Relaxed structures from a DFT study of atomic Al adsorbed on Rh(211) precovered with 5.6 Al per nm²

They can include metastable forms and reference structures, such as a clean host or a free molecule. Learned potentials proposed many of the starting structures, and made any amorphous part.

A slab (Al10Rh120), relaxed in rev-vdW-DF2 with the first 60 atoms held:
130
Lattice="13.4753 0 0 -2.6951 13.2031 0 0 0 25" pbc="T T F"
Rh 6.738 0 6
Rh -0.27 1.32 6
Rh 6.199 2.641 6
Rh -0.808 3.961 6
Rh 5.66 5.281 6
Rh -1.347 6.601 6
Rh 5.121 7.922 6
Rh -1.887 9.242 6
Rh 4.582 10.562 6
Rh -2.426 11.883 6
Rh 2.156 0.44 6.778
Rh 8.624 1.76 6.778
Rh 1.617 3.081 6.778
Rh 8.085 4.401 6.778
Rh 1.078 5.721 6.778
Rh 7.546 7.042 6.778
Rh 0.539 8.362 6.778
Rh 7.007 9.682 6.778
Rh 0 11.002 6.778
Rh 6.468 12.323 6.778
Rh 11.05 0.88 7.556
Rh 4.043 2.2 7.556
Rh 10.511 3.521 7.556
Rh 3.504 4.841 7.556
Rh 9.972 6.161 7.556
Rh 2.965 7.482 7.556
Rh 9.433 8.802 7.556
Rh 2.426 10.122 7.556
Rh 8.894 11.443 7.556
Rh 1.887 12.763 7.556
Rh 0 0 8.334
Rh 6.468 1.32 8.334
Rh -0.539 2.641 8.334
Rh 5.929 3.961 8.334
Rh -1.078 5.281 8.334
Rh 5.39 6.601 8.334
Rh -1.617 7.922 8.334
Rh 4.851 9.242 8.334
Rh -2.156 10.562 8.334
Rh 4.312 11.883 8.334
Rh 8.894 0.44 9.112
Rh 1.887 1.76 9.112
Rh 8.355 3.081 9.112
Rh 1.347 4.401 9.112
Rh 7.816 5.721 9.112
Rh 0.808 7.042 9.112
Rh 7.277 8.362 9.112
Rh 0.27 9.682 9.112
Rh 6.738 11.002 9.112
Rh -0.269 12.323 9.112
Rh 4.312 0.88 9.89
Rh 10.78 2.2 9.89
Rh 3.773 3.521 9.89
Rh 10.241 4.841 9.89
Rh 3.234 6.161 9.89
Rh 9.702 7.482 9.89
Rh 2.695 8.802 9.89
Rh 9.163 10.122 9.89
Rh 2.156 11.443 9.89
Rh 8.624 12.763 9.89
Rh 13.194 1.319 10.596
Rh 6.187 2.639 10.596
Rh 12.655 3.959 10.596
Rh 5.648 5.28 10.596
Rh 12.116 6.6 10.596
Rh 5.109 7.92 10.596
Rh 11.577 9.241 10.596
Rh 4.569 10.561 10.596
Rh 11.038 11.881 10.596
Rh 4.031 13.201 10.596
Rh 2.127 0.435 11.456
Rh 8.595 1.755 11.456
Rh 1.588 3.075 11.456
Rh 8.056 4.396 11.456
Rh 1.049 5.716 11.456
Rh 7.517 7.036 11.456
Rh 0.51 8.357 11.456
Rh 6.978 9.677 11.456
Rh -0.029 10.997 11.456
Rh 6.439 12.318 11.456
Rh 11.032 0.877 12.197
Rh 4.025 2.198 12.197
Rh 10.493 3.518 12.197
Rh 3.486 4.838 12.197
Rh 9.954 6.159 12.197
Rh 2.947 7.479 12.197
Rh 9.415 8.799 12.197
Rh 2.408 10.12 12.197
Rh 8.876 11.44 12.196
Rh 1.869 12.76 12.197
Rh 6.457 1.318 12.937
Rh 12.925 2.638 12.938
Rh 5.918 3.958 12.937
Rh 12.386 5.279 12.938
Rh 5.379 6.599 12.937
Rh 11.847 7.92 12.938
Rh 4.84 9.24 12.937
Rh 11.308 10.56 12.938
Rh 4.301 11.88 12.937
Rh 10.769 13.201 12.938
Rh 8.854 0.43 13.842
Rh 1.847 1.751 13.841
Rh 8.315 3.071 13.842
Rh 1.308 4.391 13.842
Rh 7.775 5.711 13.842
Rh 0.769 7.032 13.841
Rh 7.237 8.352 13.842
Rh 0.23 9.673 13.84
Rh 6.697 10.993 13.842
Rh -0.309 12.313 13.841
Rh 4.304 0.878 14.508
Rh 10.772 2.198 14.508
Rh 3.764 3.518 14.508
Rh 10.233 4.839 14.508
Rh 3.226 6.159 14.508
Rh 9.693 7.479 14.508
Rh 2.687 8.8 14.508
Rh 9.154 10.12 14.508
Rh 2.148 11.44 14.508
Rh 8.615 12.76 14.508
Al 13.091 1.296 15.079
Al 6.084 2.617 15.079
Al 12.552 3.937 15.08
Al 5.545 5.258 15.079
Al 12.013 6.578 15.079
Al 5.006 7.898 15.079
Al 11.47 9.217 15.079
Al 4.468 10.539 15.079
Al 10.935 11.859 15.079
Al 3.928 13.18 15.079

A slab (Al10Rh120), relaxed in rev-vdW-DF2 with the first 60 atoms held:
130
Lattice="13.4753 0 0 -2.6951 13.2031 0 0 0 25" pbc="T T F"
Rh 6.738 0 6
Rh -0.27 1.32 6
Rh 6.199 2.641 6
Rh -0.808 3.961 6
Rh 5.66 5.281 6
Rh -1.347 6.601 6
Rh 5.121 7.922 6
Rh -1.887 9.242 6
Rh 4.582 10.562 6
Rh -2.426 11.883 6
Rh 2.156 0.44 6.778
Rh 8.624 1.76 6.778
Rh 1.617 3.081 6.778
Rh 8.085 4.401 6.778
Rh 1.078 5.721 6.778
Rh 7.546 7.042 6.778
Rh 0.539 8.362 6.778
Rh 7.007 9.682 6.778
Rh 0 11.002 6.778
Rh 6.468 12.323 6.778
Rh 11.05 0.88 7.556
Rh 4.043 2.2 7.556
Rh 10.511 3.521 7.556
Rh 3.504 4.841 7.556
Rh 9.972 6.161 7.556
Rh 2.965 7.482 7.556
Rh 9.433 8.802 7.556
Rh 2.426 10.122 7.556
Rh 8.894 11.443 7.556
Rh 1.887 12.763 7.556
Rh 0 0 8.334
Rh 6.468 1.32 8.334
Rh -0.539 2.641 8.334
Rh 5.929 3.961 8.334
Rh -1.078 5.281 8.334
Rh 5.39 6.601 8.334
Rh -1.617 7.922 8.334
Rh 4.851 9.242 8.334
Rh -2.156 10.562 8.334
Rh 4.312 11.883 8.334
Rh 8.894 0.44 9.112
Rh 1.887 1.76 9.112
Rh 8.355 3.081 9.112
Rh 1.347 4.401 9.112
Rh 7.816 5.721 9.112
Rh 0.808 7.042 9.112
Rh 7.277 8.362 9.112
Rh 0.27 9.682 9.112
Rh 6.738 11.002 9.112
Rh -0.269 12.323 9.112
Rh 4.312 0.88 9.89
Rh 10.78 2.2 9.89
Rh 3.773 3.521 9.89
Rh 10.241 4.841 9.89
Rh 3.234 6.161 9.89
Rh 9.702 7.482 9.89
Rh 2.695 8.802 9.89
Rh 9.163 10.122 9.89
Rh 2.156 11.443 9.89
Rh 8.624 12.763 9.89
Rh 13.192 1.317 10.601
Rh 6.186 2.64 10.605
Rh 12.654 3.957 10.597
Rh 5.647 5.292 10.611
Rh 12.114 6.599 10.595
Rh 5.104 7.921 10.599
Rh 11.569 9.241 10.599
Rh 4.575 10.551 10.614
Rh 11.036 11.883 10.602
Rh 4.034 13.199 10.605
Rh 8.593 1.769 11.435
Rh 8.06 4.393 11.448
Rh 7.52 7.028 11.435
Rh 6.981 9.668 11.412
Rh 2.142 0.437 11.452
Rh 1.589 3.074 11.455
Rh 1.045 5.715 11.451
Rh 0.507 8.357 11.45
Rh -0.027 10.999 11.455
Rh 6.443 12.32 11.456
Rh 11.028 0.872 12.217
Rh 4.035 2.201 12.202
Rh 10.494 3.509 12.206
Rh 3.494 4.836 12.19
Rh 9.952 6.154 12.198
Rh 2.956 7.48 12.178
Rh 9.416 8.808 12.209
Rh 2.417 10.125 12.19
Rh 8.87 11.446 12.217
Rh 1.882 12.763 12.202
Rh 0.015 0.004 12.934
Rh 12.931 2.639 12.94
Rh 12.38 5.275 12.932
Rh 11.844 7.92 12.929
Rh -2.158 10.564 12.938
Rh 6.466 1.316 12.96
Rh 5.922 3.977 12.951
Rh 5.368 6.635 12.96
Rh 4.846 9.206 12.973
Rh 4.299 11.866 12.954
Rh 7.271 8.356 13.732
Rh 8.844 0.451 13.841
Rh 1.867 1.757 13.843
Rh 8.318 3.079 13.831
Rh 1.315 4.4 13.847
Rh 7.767 5.724 13.835
Rh 0.74 7.029 13.843
Rh 0.242 9.67 13.85
Rh 6.694 10.945 13.829
Rh -0.291 12.316 13.846
Rh 3.175 6.172 14.446
Rh 2.644 8.769 14.449
Rh 4.322 0.882 14.525
Rh 10.787 2.217 14.532
Rh 3.774 3.548 14.514
Rh 10.227 4.843 14.507
Rh 9.698 7.479 14.505
Rh 9.186 10.109 14.53
Rh 2.16 11.418 14.508
Rh 8.647 12.765 14.57
Al 13.111 1.307 15.08
Al 6.083 2.662 15.076
Al 12.559 3.947 15.079
Al 5.504 5.413 15.068
Al 12.004 6.576 15.081
Al 11.492 9.214 15.081
Al 4.476 10.39 15.101
Al 10.961 11.858 15.08
Al 3.921 13.143 15.12
Al 6.582 12.309 15.859

A slab (Al10Rh120), relaxed in rev-vdW-DF2 with the first 60 atoms held:
130
Lattice="13.4753 0 0 -2.6951 13.2031 0 0 0 25" pbc="T T F"
Rh 6.738 0 6
Rh -0.27 1.32 6
Rh 6.199 2.641 6
Rh -0.808 3.961 6
Rh 5.66 5.281 6
Rh -1.347 6.601 6
Rh 5.121 7.922 6
Rh -1.887 9.242 6
Rh 4.582 10.562 6
Rh -2.426 11.883 6
Rh 2.156 0.44 6.778
Rh 8.624 1.76 6.778
Rh 1.617 3.081 6.778
Rh 8.085 4.401 6.778
Rh 1.078 5.721 6.778
Rh 7.546 7.042 6.778
Rh 0.539 8.362 6.778
Rh 7.007 9.682 6.778
Rh 0 11.002 6.778
Rh 6.468 12.323 6.778
Rh 11.05 0.88 7.556
Rh 4.043 2.2 7.556
Rh 10.511 3.521 7.556
Rh 3.504 4.841 7.556
Rh 9.972 6.161 7.556
Rh 2.965 7.482 7.556
Rh 9.433 8.802 7.556
Rh 2.426 10.122 7.556
Rh 8.894 11.443 7.556
Rh 1.887 12.763 7.556
Rh 0 0 8.334
Rh 6.468 1.32 8.334
Rh -0.539 2.641 8.334
Rh 5.929 3.961 8.334
Rh -1.078 5.281 8.334
Rh 5.39 6.601 8.334
Rh -1.617 7.922 8.334
Rh 4.851 9.242 8.334
Rh -2.156 10.562 8.334
Rh 4.312 11.883 8.334
Rh 8.894 0.44 9.112
Rh 1.887 1.76 9.112
Rh 8.355 3.081 9.112
Rh 1.347 4.401 9.112
Rh 7.816 5.721 9.112
Rh 0.808 7.042 9.112
Rh 7.277 8.362 9.112
Rh 0.27 9.682 9.112
Rh 6.738 11.002 9.112
Rh -0.269 12.323 9.112
Rh 4.312 0.88 9.89
Rh 10.78 2.2 9.89
Rh 3.773 3.521 9.89
Rh 10.241 4.841 9.89
Rh 3.234 6.161 9.89
Rh 9.702 7.482 9.89
Rh 2.695 8.802 9.89
Rh 9.163 10.122 9.89
Rh 2.156 11.443 9.89
Rh 8.624 12.763 9.89
Rh 13.197 1.308 10.611
Rh 6.185 2.643 10.601
Rh 12.656 3.957 10.604
Rh 5.651 5.28 10.601
Rh 12.114 6.602 10.608
Rh 5.112 7.917 10.599
Rh 11.573 9.252 10.617
Rh 4.568 10.557 10.598
Rh 11.034 11.88 10.597
Rh 4.023 13.201 10.598
Rh 2.125 0.442 11.439
Rh 8.064 4.381 11.432
Rh 0.523 8.353 11.446
Rh 6.974 9.69 11.428
Rh -0.028 10.989 11.438
Rh 6.437 12.32 11.446
Rh 8.599 1.754 11.45
Rh 1.592 3.081 11.452
Rh 1.049 5.716 11.457
Rh 7.521 7.036 11.458
Rh 11.039 0.884 12.188
Rh 4.026 2.203 12.201
Rh 10.5 3.525 12.211
Rh 3.492 4.838 12.199
Rh 9.957 6.163 12.22
Rh 2.955 7.477 12.199
Rh 9.417 8.792 12.207
Rh 2.41 10.116 12.202
Rh 8.883 11.436 12.184
Rh 1.872 12.763 12.203
Rh 6.467 1.32 12.937
Rh 12.392 5.28 12.95
Rh 5.376 6.599 12.947
Rh -1.609 7.939 12.944
Rh 4.839 9.232 12.945
Rh 4.298 11.883 12.931
Rh 12.937 2.624 12.95
Rh 5.931 3.965 12.955
Rh 11.3 10.595 12.963
Rh 10.775 13.165 12.96
Rh -0.28 12.321 13.739
Rh 8.866 0.428 13.844
Rh 1.847 1.738 13.835
Rh 8.333 3.067 13.835
Rh 1.316 4.388 13.842
Rh 7.79 5.687 13.834
Rh 0.775 7.038 13.842
Rh 7.234 8.387 13.843
Rh 0.226 9.684 13.837
Rh 6.669 10.991 13.834
Rh 8.575 12.733 14.445
Rh 4.312 0.877 14.507
Rh 10.796 2.174 14.513
Rh 3.767 3.517 14.518
Rh 10.273 4.83 14.543
Rh 3.221 6.156 14.505
Rh 2.684 8.798 14.518
Rh 9.119 10.16 14.463
Rh 2.15 11.446 14.507
Rh 9.731 7.518 14.578
Al 13.117 1.14 15.068
Al 6.089 2.608 15.078
Al 12.581 3.899 15.08
Al 5.528 5.255 15.118
Al 12.033 6.609 15.08
Al 4.989 7.894 15.117
Al 11.45 9.375 15.07
Al 4.452 10.543 15.079
Al 3.938 13.18 15.08
Al 7.667 7.05 15.868

A slab (Al11Rh120), relaxed in rev-vdW-DF2 with the first 60 atoms held:
131
Lattice="13.4753 0 0 -2.6951 13.2031 0 0 0 22.5" pbc="T T F"
Rh 6.738 0 6
Rh -0.27 1.32 6
Rh 6.199 2.641 6
Rh -0.808 3.961 6
Rh 5.66 5.281 6
Rh -1.347 6.601 6
Rh 5.121 7.922 6
Rh -1.887 9.242 6
Rh 4.582 10.562 6
Rh -2.426 11.883 6
Rh 2.156 0.44 6.778
Rh 8.624 1.76 6.778
Rh 1.617 3.081 6.778
Rh 8.085 4.401 6.778
Rh 1.078 5.721 6.778
Rh 7.546 7.042 6.778
Rh 0.539 8.362 6.778
Rh 7.007 9.682 6.778
Rh 0 11.002 6.778
Rh 6.468 12.323 6.778
Rh 11.05 0.88 7.556
Rh 4.043 2.2 7.556
Rh 10.511 3.521 7.556
Rh 3.504 4.841 7.556
Rh 9.972 6.161 7.556
Rh 2.965 7.482 7.556
Rh 9.433 8.802 7.556
Rh 2.426 10.122 7.556
Rh 8.894 11.443 7.556
Rh 1.887 12.763 7.556
Rh 0 0 8.334
Rh 6.468 1.32 8.334
Rh -0.539 2.641 8.334
Rh 5.929 3.961 8.334
Rh -1.078 5.281 8.334
Rh 5.39 6.601 8.334
Rh -1.617 7.922 8.334
Rh 4.851 9.242 8.334
Rh -2.156 10.562 8.334
Rh 4.312 11.883 8.334
Rh 8.894 0.44 9.112
Rh 1.887 1.76 9.112
Rh 8.355 3.081 9.112
Rh 1.347 4.401 9.112
Rh 7.816 5.721 9.112
Rh 0.808 7.042 9.112
Rh 7.277 8.362 9.112
Rh 0.27 9.682 9.112
Rh 6.738 11.002 9.112
Rh -0.269 12.323 9.112
Rh 4.312 0.88 9.89
Rh 10.78 2.2 9.89
Rh 3.773 3.521 9.89
Rh 10.241 4.841 9.89
Rh 3.234 6.161 9.89
Rh 9.702 7.482 9.89
Rh 2.695 8.802 9.89
Rh 9.163 10.122 9.89
Rh 2.156 11.443 9.89
Rh 8.624 12.763 9.89
Rh 13.194 1.317 10.598
Rh 6.186 2.638 10.597
Rh 12.655 3.959 10.595
Rh 5.648 5.28 10.596
Rh 12.114 6.602 10.599
Rh 5.109 7.921 10.597
Rh 11.579 9.242 10.599
Rh 4.568 10.561 10.601
Rh 11.041 11.88 10.599
Rh 4.028 13.2 10.6
Rh 2.127 0.45 11.431
Rh 0.515 8.342 11.431
Rh 6.451 12.319 11.449
Rh 8.595 1.754 11.454
Rh 1.59 3.078 11.452
Rh 8.056 4.396 11.455
Rh 1.052 5.714 11.451
Rh 7.519 7.037 11.456
Rh 6.979 9.678 11.456
Rh -0.027 10.997 11.458
Rh 11.038 0.879 12.197
Rh 4.027 2.192 12.205
Rh 10.497 3.518 12.196
Rh 3.489 4.839 12.194
Rh 9.959 6.159 12.197
Rh 2.948 7.485 12.205
Rh 9.422 8.8 12.198
Rh 2.405 10.121 12.215
Rh 8.884 11.441 12.198
Rh 1.867 12.756 12.215
Rh 6.461 1.317 12.94
Rh 12.928 2.64 12.938
Rh 5.922 3.96 12.937
Rh 12.389 5.278 12.938
Rh 5.383 6.599 12.936
Rh 11.853 7.923 12.949
Rh 4.843 9.241 12.939
Rh 11.301 10.558 12.946
Rh 4.321 11.884 12.929
Rh 10.777 13.199 12.95
Rh 8.863 0.43 13.842
Rh 1.85 1.755 13.833
Rh 8.318 3.072 13.839
Rh 1.312 4.392 13.838
Rh 7.781 5.714 13.841
Rh 0.773 7.029 13.834
Rh 7.241 8.352 13.843
Rh 0.231 9.644 13.834
Rh 6.704 10.995 13.845
Rh -0.319 12.34 13.833
Rh 4.319 0.898 14.531
Rh 10.774 2.201 14.507
Rh 3.766 3.524 14.506
Rh 10.235 4.837 14.507
Rh 3.23 6.154 14.506
Rh 9.696 7.48 14.516
Rh 2.708 8.786 14.53
Rh 9.149 10.118 14.503
Rh 8.619 12.76 14.516
Rh 2.18 11.445 14.572
Al 13.089 1.304 15.079
Al 6.093 2.626 15.082
Al 12.558 3.938 15.081
Al 5.551 5.259 15.08
Al 12.014 6.57 15.078
Al 5.018 7.893 15.082
Al 11.457 9.216 15.119
Al 4.487 10.536 15.081
Al 10.918 11.854 15.12
Al 3.947 13.189 15.081
Al 0.113 11.026 15.866

A slab (Al11Rh120), relaxed in rev-vdW-DF2 with the first 60 atoms held:
131
Lattice="13.4753 0 0 -2.6951 13.2031 0 0 0 22.5" pbc="T T F"
Rh 6.738 0 6
Rh -0.27 1.32 6
Rh 6.199 2.641 6
Rh -0.808 3.961 6
Rh 5.66 5.281 6
Rh -1.347 6.601 6
Rh 5.121 7.922 6
Rh -1.887 9.242 6
Rh 4.582 10.562 6
Rh -2.426 11.883 6
Rh 2.156 0.44 6.778
Rh 8.624 1.76 6.778
Rh 1.617 3.081 6.778
Rh 8.085 4.401 6.778
Rh 1.078 5.721 6.778
Rh 7.546 7.042 6.778
Rh 0.539 8.362 6.778
Rh 7.007 9.682 6.778
Rh 0 11.002 6.778
Rh 6.468 12.323 6.778
Rh 11.05 0.88 7.556
Rh 4.043 2.2 7.556
Rh 10.511 3.521 7.556
Rh 3.504 4.841 7.556
Rh 9.972 6.161 7.556
Rh 2.965 7.482 7.556
Rh 9.433 8.802 7.556
Rh 2.426 10.122 7.556
Rh 8.894 11.443 7.556
Rh 1.887 12.763 7.556
Rh 0 0 8.334
Rh 6.468 1.32 8.334
Rh -0.539 2.641 8.334
Rh 5.929 3.961 8.334
Rh -1.078 5.281 8.334
Rh 5.39 6.601 8.334
Rh -1.617 7.922 8.334
Rh 4.851 9.242 8.334
Rh -2.156 10.562 8.334
Rh 4.312 11.883 8.334
Rh 8.894 0.44 9.112
Rh 1.887 1.76 9.112
Rh 8.355 3.081 9.112
Rh 1.347 4.401 9.112
Rh 7.816 5.721 9.112
Rh 0.808 7.042 9.112
Rh 7.277 8.362 9.112
Rh 0.27 9.682 9.112
Rh 6.738 11.002 9.112
Rh -0.269 12.323 9.112
Rh 4.312 0.88 9.89
Rh 10.78 2.2 9.89
Rh 3.773 3.521 9.89
Rh 10.241 4.841 9.89
Rh 3.234 6.161 9.89
Rh 9.702 7.482 9.89
Rh 2.695 8.802 9.89
Rh 9.163 10.122 9.89
Rh 2.156 11.443 9.89
Rh 8.624 12.763 9.89
Rh 13.194 1.319 10.595
Rh 6.184 2.638 10.599
Rh 12.656 3.959 10.597
Rh 5.647 5.279 10.597
Rh 12.116 6.6 10.597
Rh 5.109 7.921 10.597
Rh 11.576 9.24 10.595
Rh 4.569 10.561 10.599
Rh 11.043 11.882 10.599
Rh 4.03 13.201 10.601
Rh 2.131 0.449 11.45
Rh -0.019 10.985 11.45
Rh 8.6 1.756 11.451
Rh 1.59 3.078 11.456
Rh 8.055 4.394 11.455
Rh 1.051 5.716 11.455
Rh 7.517 7.035 11.455
Rh 0.512 8.354 11.456
Rh 6.979 9.678 11.457
Rh 6.447 12.319 11.452
Rh 11.035 0.878 12.198
Rh 4.02 2.187 12.214
Rh 10.498 3.518 12.197
Rh 3.489 4.836 12.198
Rh 9.957 6.159 12.197
Rh 2.95 7.482 12.198
Rh 9.417 8.799 12.198
Rh 2.401 10.126 12.214
Rh 8.879 11.44 12.198
Rh 1.872 12.76 12.215
Rh 13.458 0.003 12.944
Rh 6.47 1.318 12.933
Rh 12.926 2.639 12.941
Rh 5.919 3.957 12.939
Rh 12.389 5.279 12.938
Rh 5.382 6.6 12.937
Rh 11.848 7.919 12.941
Rh 4.842 9.241 12.94
Rh 11.304 10.552 12.943
Rh 4.313 11.884 12.933
Rh 8.861 0.431 13.849
Rh 8.32 3.072 13.84
Rh 1.312 4.395 13.841
Rh 7.777 5.711 13.841
Rh 0.774 7.03 13.84
Rh 7.243 8.354 13.841
Rh 6.706 10.995 13.842
Rh -0.356 12.304 13.775
Rh 1.844 1.763 13.851
Rh 0.231 9.659 13.853
Rh 10.769 2.201 14.51
Rh 3.767 3.537 14.513
Rh 10.238 4.84 14.51
Rh 3.229 6.16 14.507
Rh 9.691 7.475 14.509
Rh 2.697 8.783 14.513
Rh 9.161 10.122 14.516
Rh 8.622 12.76 14.517
Rh 4.333 0.929 14.582
Rh 2.196 11.403 14.581
Al 13.082 1.304 15.087
Al 6.115 2.639 15.089
Al 12.557 3.94 15.081
Al 5.552 5.265 15.083
Al 12.018 6.577 15.081
Al 5.018 7.894 15.083
Al 11.468 9.207 15.087
Al 4.506 10.53 15.089
Al 10.94 11.86 15.104
Al 3.937 13.181 15.065
Al 0.475 12.469 15.998

A slab (Al11Rh120), relaxed in rev-vdW-DF2 with the first 60 atoms held:
131
Lattice="13.4753 0 0 -2.6951 13.2031 0 0 0 22.5" pbc="T T F"
Rh 6.738 0 6
Rh -0.27 1.32 6
Rh 6.199 2.641 6
Rh -0.808 3.961 6
Rh 5.66 5.281 6
Rh -1.347 6.601 6
Rh 5.121 7.922 6
Rh -1.887 9.242 6
Rh 4.582 10.562 6
Rh -2.426 11.883 6
Rh 2.156 0.44 6.778
Rh 8.624 1.76 6.778
Rh 1.617 3.081 6.778
Rh 8.085 4.401 6.778
Rh 1.078 5.721 6.778
Rh 7.546 7.042 6.778
Rh 0.539 8.362 6.778
Rh 7.007 9.682 6.778
Rh 0 11.002 6.778
Rh 6.468 12.323 6.778
Rh 11.05 0.88 7.556
Rh 4.043 2.2 7.556
Rh 10.511 3.521 7.556
Rh 3.504 4.841 7.556
Rh 9.972 6.161 7.556
Rh 2.965 7.482 7.556
Rh 9.433 8.802 7.556
Rh 2.426 10.122 7.556
Rh 8.894 11.443 7.556
Rh 1.887 12.763 7.556
Rh 0 0 8.334
Rh 6.468 1.32 8.334
Rh -0.539 2.641 8.334
Rh 5.929 3.961 8.334
Rh -1.078 5.281 8.334
Rh 5.39 6.601 8.334
Rh -1.617 7.922 8.334
Rh 4.851 9.242 8.334
Rh -2.156 10.562 8.334
Rh 4.312 11.883 8.334
Rh 8.894 0.44 9.112
Rh 1.887 1.76 9.112
Rh 8.355 3.081 9.112
Rh 1.347 4.401 9.112
Rh 7.816 5.721 9.112
Rh 0.808 7.042 9.112
Rh 7.277 8.362 9.112
Rh 0.27 9.682 9.112
Rh 6.738 11.002 9.112
Rh -0.269 12.323 9.112
Rh 4.312 0.88 9.89
Rh 10.78 2.2 9.89
Rh 3.773 3.521 9.89
Rh 10.241 4.841 9.89
Rh 3.234 6.161 9.89
Rh 9.702 7.482 9.89
Rh 2.695 8.802 9.89
Rh 9.163 10.122 9.89
Rh 2.156 11.443 9.89
Rh 8.624 12.763 9.89
Rh 6.731 -0.001 10.598
Rh 13.194 1.318 10.6
Rh 6.188 2.639 10.594
Rh 12.653 3.958 10.598
Rh 5.649 5.28 10.595
Rh 12.115 6.599 10.595
Rh 5.11 7.921 10.596
Rh 11.577 9.241 10.595
Rh 4.57 10.561 10.595
Rh 11.037 11.881 10.598
Rh 8.6 1.769 11.449
Rh 6.449 12.306 11.449
Rh 2.135 0.437 11.451
Rh 1.593 3.077 11.45
Rh 8.058 4.398 11.456
Rh 1.048 5.715 11.455
Rh 7.52 7.037 11.454
Rh 0.51 8.356 11.455
Rh 6.98 9.675 11.456
Rh -0.028 10.998 11.457
Rh 11.035 0.877 12.214
Rh 4.028 2.199 12.197
Rh 10.489 3.508 12.213
Rh 3.491 4.839 12.195
Rh 9.958 6.156 12.197
Rh 2.95 7.479 12.196
Rh 9.419 8.803 12.197
Rh 2.41 10.119 12.197
Rh 8.869 11.447 12.213
Rh 1.873 12.76 12.197
Rh 0.001 0.002 12.932
Rh 6.451 1.324 12.942
Rh -0.538 2.638 12.932
Rh 5.919 3.96 12.94
Rh 12.388 5.278 12.938
Rh 5.382 6.6 12.937
Rh 11.85 7.92 12.936
Rh 4.841 9.239 12.94
Rh 11.31 10.561 12.939
Rh 4.297 11.873 12.942
Rh 8.807 0.421 13.776
Rh 1.855 1.752 13.848
Rh 8.312 3.083 13.849
Rh 1.314 4.393 13.839
Rh 7.78 5.716 13.84
Rh 0.771 7.031 13.84
Rh 7.243 8.351 13.839
Rh 0.236 9.675 13.84
Rh -0.301 12.316 13.842
Rh 6.7 10.98 13.851
Rh 4.309 0.878 14.515
Rh 3.762 3.521 14.508
Rh 10.236 4.857 14.512
Rh 3.231 6.16 14.508
Rh 9.697 7.48 14.505
Rh 2.684 8.796 14.507
Rh 9.165 10.104 14.511
Rh 2.154 11.442 14.514
Rh 10.802 2.249 14.581
Rh 8.664 12.724 14.58
Al 13.101 1.298 15.064
Al 6.075 2.625 15.086
Al 12.584 3.96 15.088
Al 5.549 5.261 15.08
Al 12.02 6.585 15.082
Al 5.011 7.897 15.08
Al 11.485 9.214 15.082
Al 4.46 10.528 15.086
Al 10.974 11.851 15.088
Al 3.931 13.18 15.102
Al 9.639 0.588 15.997
